First-principles data

Zn3Hg4MgTe8 in #156 by PET-MAD-S 1.6 (machine-learned potential) (remark: without LO-TO splitting) => top optical phonon 279 cm⁻¹
Nb2LiKO6 in #38 by MS0 => mean electron mass 0.62 electron masses